r2SCAN+rVV10 gives PuO₂(SeO₃) in P2₁/m a site-resolved magnetic moment (Pu) of 1.63 μB.
r2SCAN+U gives rhombohedral FeF3 in R-3c a Pugh ratio (K/G) of 0.66, a longitudinal wave speed c_L of 4.52 km s⁻¹, a shear-wave speed c_s of 3.20 km s⁻¹, an average speed of sound of 3.47 km s⁻¹, a Debye temperature of 441 K and a minimum lattice thermal conductivity of 1.1 W m⁻¹ K⁻¹.
DFT-r2SCAN gives SrSc2In9 in P4/mmm an average QTAIM atomic volume of Sr of 18.6 Å^3, an average QTAIM atomic volume of Sc of 13.6 Å^3 and an average QTAIM atomic volume of In of 27.4 Å^3.
DFT-r2SCAN predicts that Pd₉InBi₂ in P4/mmm has a volume per atom of 16.8 Å3/atom.
DFT-r2SCAN predicts that CaIrGa₃ in I4mm has an imaginary part of the interband dielectric function at 0.5 eV of 47, an imaginary part of the interband dielectric function at 0.75 eV of 41, an imaginary part of the interband dielectric function at 1 eV of 36, an imaginary part of the interband dielectric function at 1.25 eV of 39, an imaginary part of the interband dielectric function at 1.5 eV of 31 and an imaginary part of the interband dielectric function at 2 eV of 16.
DFT-r2SCAN predicts that Ca₂Pd₈As in Amm2 has an intensity reflection coefficient at 450 nm of 55 %, an intensity reflection coefficient at 550 nm of 61 %, an intensity reflection coefficient at 633 nm of 61 % and an intensity reflection coefficient at 650 nm of 61 %.
DFT-r2SCAN gives Ag₃InF₆ in R-3c (remark: elastically unstable) a theoretical density of 5.83 g/cm3.
r2SCAN+rVV10 gives TaNb2Se2S4 in P3m1 a magnitude of the spin contribution to the tantalum magnetic moment in the presence of SOC of 0.35 μB, a magnitude of the spin contribution to the niobium magnetic moment in the presence of SOC of 0.42 μB and a total spin mag. moment incl. SO coupling of 2.28 μB per formula unit.
DFT-r2SCAN predicts that LaPd₂Sn in P6₃/mmc has a spectral extent of optical hyperbolicity of 0.00 eV and a mean interband ε″ (800–2500 nm) of 16.
r2SCAN+rVV10 predicts that C10H10Cl2CuN2 in P21/c has an average Bader charge of N of -1.31 e, an average Bader charge of H of 0.10 e, an average Bader charge of Cu of 1.06 e, an average Bader charge of C of 0.19 e and an average Bader charge of Cl of -0.66 e.
DFT-r2SCAN predicts that V₂CrPd in P4/mmm has a V 3d orbital occupancy per atom of 3.8, an occupied V 3d band centre relative to E_F of -1.91 eV, a Cr 3d orbital occupancy per atom of 5.2, an occupied Cr 3d band centre relative to E_F of -2.01 eV, a Pd 4d orbital occupancy per atom of 9.2 and an occupied Pd 4d band centre relative to E_F of -4.04 eV.
DFT-r2SCAN predicts that Mg₅Au₄ in P6₃/mcm has a L* of 93, a CIELAB a* of 0.00, a yellowness (b*) of 1 and a chroma in the CIE L*a*b* colour space of 1.